First-principles data

1. clean Mo(110), MoCl5 adsorbed on a full inhibitor layer of iodoethane (bound by EtI → C2H5* + I*; 2.6 per nm²), less one molecule per cell,, simulation cell cross-section 1.54 nm²: r2SCAN+rVV10 (remark: the inhibitors move aside, over an unknown barrier) shortest Cl–Mo distance between the molecule and the surface (Cl in the molecule, Mo in the surface) 2.43 Å, d_min(Mo_mol–Mo_surf) 2.63 Å, vertical position of the precursor's Mo atom relative to the topmost non-hydrogen atom of the unperturbed layer, positive above -0.4 Å, net molecular charge in the adsorbed state (Bader partitioning) -1.87 e
2. amorphous SiO2 with a methylated surface, used as a model of SiOCH, having 2.8 Si-CH3 and 1.4 OH per square nanometer, reaction [C7H18NO2Si]* + Ru(tmm)(CO)3 → [C7H18NO2Si]Ru(tmm)(CO)2* + CO (Ru(tmm)(CO)3 = tricarbonyl(trimethylenemethane)ruthenium) at a full inhibitor layer of (3-aminopropyl)triethoxysilane (bound by APTES + H* → SiC7H18NO2* + C2H6O; 0.7 per nm²), supercell area 1.45 nm², p_gas = 10 Pa: transition-state theory on HSE06-D3(BJ)//r2SCAN+rVV10 (remark: not checked against measurements; one patch of a glass that a learned potential made; the slab may have a lower form; with estimated vibrations) E_a for desorption of the gaseous product (Arrhenius, 250 °C) 0.17 eV, lg(k_des/s⁻¹) for gaseous product desorption, T = 250 °C 12.3
3. clean W(110), tetrakis(dimethylamido)hafnium adsorbed on a full inhibitor layer of (3-aminopropyl)triethoxysilane (bound by APTES → SiC7H18NO2* + C2H5O*; 1.3 per nm²), less one molecule per cell,, simulation cell cross-section 1.48 nm²: transition-state theory on rev-vdW-DF2//r2SCAN+rVV10 (remark: not checked against measurements; the inhibitors move aside, over an unknown barrier; with estimated vibrations) activation energy for molecular desorption from the Arrhenius equation at 250 °C 2.10 eV, base-10 logarithm of the rate constant for desorption of the intact molecule in s⁻¹ at 150 °C -1.4, base-10 logarithm of the rate constant for desorption of the intact molecule in s⁻¹ at 250 °C 3.4, base-10 logarithm of the rate constant for desorption of the intact molecule in s⁻¹ at 350 °C 6.7
4. amorphous Al2O3 with 7.2 OH per nm², bis(2,4-dimethylpentadienyl)ruthenium adsorbed, 2.22 nm² cell: r2SCAN+rVV10 (remark: one patch of a glass that a learned potential made; the slab has a lower form) shortest Ru–H distance between the molecule and the surface (Ru in the molecule, H in the surface) 2.70 Å, net molecular charge in the adsorbed state (Bader partitioning) 0.04 e
5. bare TiN(100), bis(acetylacetonato)dioxomolybdenum adsorbed on a full inhibitor layer of aniline (bound by aniline → C6H6N* + ½ H2; 4.5 per nm²), 1.78 nm² cell, gas at 10 Pa: transition-state theory on optB88-vdW//r2SCAN+rVV10 (remark: not checked against measurements; its electronic state is in doubt; with estimated vibrations) log10 of the equilibrium fractional coverage by the intact molecule at 250 °C, ignoring reactions -7.3
6. a-HfO2/O-Ru(EtCp)* with 6.7 OH nm⁻², formed via O-H* + Ru(EtCp)(dmpd) → O-Ru(EtCp)* + Hdmpd, reaction Ru(EtCp)* + H2 → RuH* + EtCpH, supercell area 1.19 nm², p_gas = 10 Pa: transition-state theory on optB88-vdW//r2SCAN+rVV10 (remark: not checked against measurements; from a constrained structure, not a true saddle; one patch of a glass that a learned potential made; the reference surface relaxed to a lower form; with estimated vibrations) Arrhenius activation energy of the reaction from the adsorbed state at 250 °C 0.66 eV, decadic logarithm of the rate coefficient in s⁻¹ for reaction out of the adsorbed state at 250 °C 6.5, log10 of the reaction probability per surface collision at 250 °C -26.3
7. clean Ir(111), reaction HfCp(NMe2)3 → C11H22HfN3* + H* (by C-H scission; HfCp(NMe2)3 = (cyclopentadienyl)tris(dimethylamido)hafnium), simulation cell cross-section 1.02 nm²: r2SCAN+rVV10 (remark: this method missed its lab check on barriers; crowded by its periodic images; the adsorbed molecule has a nearly broken bond) energy barrier with respect to the adsorbed state 1.06 eV
8. bare W2N(001) (tetragonal, β-Mo2N-type), reaction Ru(tmm)(CO)3 → Ru(tmm)(CO)2* + CO* (Ru(tmm)(CO)3 = tricarbonyl(trimethylenemethane)ruthenium), simulation cell cross-section 1.46 nm²: optB88-vdW//r2SCAN+rVV10 (remark: r2SCAN+rVV10 missed its lab check on barriers; an unconfirmed saddle; its electronic state is in doubt; the adsorbed molecule has a nearly broken bond; the saddle may be that of another motion; the slab has a lower form) energy barrier with respect to the adsorbed state 0.75 eV
9. Si(100)-(2×1), with one NH2 and one H on each dimer, and every NH2 on the same side of the row, reaction MoCl5 → MoCl5* (in which the surface's Si-Si bond parts), 1.18 nm² cell: r2SCAN+rVV10 (remark: this method missed its lab check on barriers) apparent activation energy relative to the separated reactants -0.58 eV
10. clean Cu(111), reaction AlHMe2 → AlMe2* + H* (AlHMe2 = hydridodimethylaluminium) at a full inhibitor layer of butanethiol (bound by BuSH → C4H9S* + ½ H2; 6.1 per nm²), less one molecule per cell,, supercell area 1.48 nm², p_gas = 10 Pa: transition-state theory on r2SCAN+rVV10 (remark: not checked against measurements; assumes that the H is carried off; with estimated vibrations) common logarithm of the net per-site reaction rate in s⁻¹ at 150 °C, competition from other reactions ignored 4.5, common logarithm of the net per-site reaction rate in s⁻¹ at 250 °C, competition from other reactions ignored 4.5, common logarithm of the net per-site reaction rate in s⁻¹ at 350 °C, competition from other reactions ignored 4.4
11. amorphous MoO3 surface bearing 4.1 OH groups per square nanometer, a model of the native oxide on Mo metal, reaction Ru(tmm)(CO)3 → Ru(tmm)(CO)2* + CO (Ru(tmm)(CO)3 = tricarbonyl(trimethylenemethane)ruthenium) at a full inhibitor layer of pyridine (bound by pyridine → C5H4N* + H*; 2.0 per nm²), less one molecule per cell,, simulation cell cross-section 1.46 nm²: rev-vdW-DF2//r2SCAN+rVV10 (remark: not checked against measurements; one patch of a glass that a learned potential made) final-state energy with products adsorbed, relative to reactants at infinite separation 0.59 eV, reaction energy to the fully separated products, referenced to the separated reactants 0.83 eV
12. β-Si3N4(0001) with Si-H and NH surface densities of 6.0 and 6.0 nm⁻², reaction Si-H* + MoCl5 → Si-Cl* + MoHCl4, simulation cell cross-section 1.50 nm²: r2SCAN+rVV10 (remark: this method missed its lab check on barriers; includes a rearrangement of the surface; the adsorbed molecule has a nearly broken bond) energy barrier with respect to the adsorbed state 1.35 eV
13. pristine TiN(100) against an amorphous SiO2 surface carrying 4.1 OH groups per nm², initial uptake of Co(CO)3(NO) with no inhibitor, precursor pressure of 10 Pa: transition-state theory on rev-vdW-DF2//r2SCAN+rVV10 (no better than guessing on published processes) (remark: this method missed its lab check on sticking probabilities; first steps on ideal surfaces, not a film's selectivity; one patch of a glass that a learned potential made; the slab has a lower form; this approach missed its lab check on selectivity; uptake on TiN(100) may be too high) log₁₀ of the uptake-rate ratio of TiN(100) to SiO2 at 150 °C 15.1, log₁₀ of the uptake-rate ratio of TiN(100) to SiO2 at 250 °C 12.9, log₁₀ of the uptake-rate ratio of TiN(100) to SiO2 at 350 °C 11.3
14. clean Ru(0001), reaction CCTBA → C12H9Co2O6* + H* (by C-H scission; CCTBA = dicobalt hexacarbonyl tert-butylacetylene) at a full inhibitor layer of aniline (bound by aniline → C6H6N* + ½ H2; 1.9 per nm²), less one molecule per cell,, supercell area 1.57 nm², p_gas = 10 Pa: transition-state theory on optB88-vdW//r2SCAN+rVV10 (remark: not checked against measurements; with estimated vibrations) Arrhenius activation energy of the reaction from the adsorbed state at 250 °C 0.16 eV, decadic logarithm of the rate coefficient in s⁻¹ for reaction out of the adsorbed state at 250 °C 11.6, log10 of the back-reaction rate constant in s⁻¹ at 250 °C 6.4, log10 of the reaction probability per surface collision at 250 °C 0.0
15. Ru(0001) surface covered by disordered RuO2 with 3.8 OH/nm² (Ru native-oxide model), reaction O-H* + MoO2Br2 → O-MoO2Br* + HBr, supercell area 1.57 nm², p_gas = 10 Pa: transition-state theory on optB88-vdW//r2SCAN+rVV10 (remark: r2SCAN+rVV10 missed its lab check on sticking probabilities; includes a change of the surface's moments; its electronic state is in doubt; one patch of a glass that a learned potential made; the adsorbed molecule has a nearly broken bond) Arrhenius activation energy of the reaction from the adsorbed state at 250 °C 0.83 eV, decadic logarithm of the rate coefficient in s⁻¹ for reaction out of the adsorbed state at 250 °C 5.6
16. wurtzite CoO(0001) with 5.7 bridging OH per nm² (a model of native cobalt oxide), reaction O-[C6H11]* + Ru(EtCp)2 → O-Ru(EtCp)* + [C6H11]EtCp* (Ru(EtCp)2 = bis(ethylcyclopentadienyl)ruthenium) at a full inhibitor layer of 3-hexyne (bound by hexyne + H* → C6H11*; 2.8 per nm²), less one molecule per cell,, simulation cell cross-section 1.40 nm²: r2SCAN+rVV10 (remark: not checked against measurements) final-state energy with products adsorbed, relative to reactants at infinite separation 1.11 eV
17. amorphous Ta2O5 surface with an OH density of 4.7 nm⁻², reaction O-H* + MoCl5 → O-MoCl4* + HCl at a full inhibitor layer of ethanol (bound by EtOH + OH* → C2H5O* + H2O; 4.7 per nm²), less one molecule per cell,, supercell area 1.27 nm², p_gas = 10 Pa: transition-state theory on rev-vdW-DF2//r2SCAN+rVV10 (remark: not checked against measurements; a surface atom is drawn up, over an unknown barrier; from a constrained structure, not a true saddle; one patch of a glass that a learned potential made; the inhibitors move aside, over an unknown barrier; the slab has a lower form; the top may be a constrained point on the way into the layer; with estimated vibrations) Arrhenius activation energy of the reaction from the adsorbed state at 400 °C 0.96 eV, log10 of the back-reaction rate constant in s⁻¹ at 400 °C 5.6, log10 of the reaction probability per surface collision at 400 °C -3.7
18. amorphous WO3 with 4.1 OH/nm² (model of the native oxide on W), reaction O-H* + Ru(chd)(CO)3 → O-Ru(CO)3(chd·H)* (Ru(chd)(CO)3 = tricarbonyl(1,3-cyclohexadiene)ruthenium), simulation cell cross-section 1.46 nm²: r2SCAN+rVV10 (remark: not checked against measurements; one patch of a glass that a learned potential made) final-state energy with products adsorbed, relative to reactants at infinite separation -0.87 eV
19. rutile SnO2(110) with 4.7 nm⁻² terminal OH and 4.7 nm⁻² bridging OH, tetrakis(dimethylamido)hafnium adsorbed on a full inhibitor layer of (dimethylamino)trimethylsilane (bound by SiMe3(NMe2) + H* → SiC3H9* + C2H7N; 2.3 per nm²), less one molecule per cell,, simulation cell cross-section 1.29 nm²: optB88-vdW//r2SCAN+rVV10 (remark: not checked against measurements; sensitive to the slab's thickness) adsorption energy for molecular (undissociated) adsorption, negative if favorable -1.43 eV
20. pristine NiAl(110), tricarbonyl(trimethylenemethane)ruthenium adsorbed, simulation cell cross-section 0.92 nm²: optB88-vdW//r2SCAN+rVV10 (remark: not checked against measurements; the adsorbed molecule has a nearly broken bond) adsorption energy for molecular (undissociated) adsorption, negative if favorable -1.05 eV
21. H/Si(100)-(2×1) (1 H per dimer atom) vs a-SiO2 (OH density 4.1 nm⁻²), initial uptake of bis(acetylacetonato)dicarbonylruthenium with no inhibitor, precursor pressure of 10 Pa: transition-state theory on HSE06-D3(BJ)//r2SCAN+rVV10 (no better than guessing on published processes) (remark: r2SCAN+rVV10 missed its lab check on sticking probabilities; first steps on ideal surfaces, not a film's selectivity; one patch of a glass that a learned potential made; the slab has a lower form; this approach missed its lab check on selectivity; uptake on H-terminated Si may be too low; uptake on SiO2 is rough) log10 of the uptake rate on hydrogen-terminated silicon relative to SiO2 at 250 °C -4.7, log10 of the uptake rate on hydrogen-terminated silicon relative to SiO2 at 350 °C -4.5
22. Si0.5Ge0.5(100)-(2×1) with two H per dimer, one on each atom, compared with amorphous SiO2 at 4.1 OH per nm², initial uptake of SiCl4 with no inhibitor, precursor pressure of 10 Pa: transition-state theory on HSE06-D3(BJ)//r2SCAN+rVV10 (no better than guessing on published processes) (remark: r2SCAN+rVV10 missed its lab check on sticking probabilities; first steps on ideal surfaces, not a film's selectivity; one patch of a glass that a learned potential made; the limits are for a further step that takes 1 s or no time; the reference surface relaxed to a lower form; the slab has a lower form; this approach missed its lab check on selectivity) lower bound of the base-10 logarithm of the relative uptake rate on hydrogen-terminated SiGe versus SiO2 at 400 °C -5.6, lower bound of the base-10 logarithm of the relative uptake rate on hydrogen-terminated SiGe versus SiO2 at 500 °C -4.7, lower bound of the base-10 logarithm of the relative uptake rate on hydrogen-terminated SiGe versus SiO2 at 600 °C -4.1, upper limit at 400 °C of the common logarithm of the rate of uptake on SiGe with H termination normalised to that on SiO2 -3.0, upper limit at 500 °C of the common logarithm of the rate of uptake on SiGe with H termination normalised to that on SiO2 -2.5, upper limit at 600 °C of the common logarithm of the rate of uptake on SiGe with H termination normalised to that on SiO2 -2.1
23. Si0.5Ge0.5(100), with OH on each dimer's Si and H on its Ge, on alternate sides of the row, inhibitor layer of (dimethylamino)trimethylsilane (bound by SiMe3(NMe2) + H* → SiC3H9* + C2H7N), 1.22 nm² cell: ωB97M-V//r2SCAN+rVV10 (remark: r2SCAN+rVV10 missed its lab check on layers' densities and losses) saturation packing density, limited by available sites or by a loss of over 0.5 eV in energy gain relative to the first molecule 3.3 molecules per nm²
24. θ-TaN(0001), with a full layer of NH in the places of the next N, reaction Mo(CO)6 → Mo(CO)5* + CO, 0.89 nm² cell, gas at 10 Pa: transition-state theory on rev-vdW-DF2//r2SCAN+rVV10 (remark: this method missed its lab check on sticking probabilities; a product has no bond to the surface, and might desorb; a structure isn't fully relaxed; its electronic state is in doubt) common logarithm of the net per-site reaction rate in s⁻¹ at 150 °C, competition from other reactions ignored -11.5, common logarithm of the net per-site reaction rate in s⁻¹ at 250 °C, competition from other reactions ignored -9.0, common logarithm of the net per-site reaction rate in s⁻¹ at 350 °C, competition from other reactions ignored -7.4, common logarithm of the net per-site reaction rate in s⁻¹ at 450 °C, competition from other reactions ignored -6.1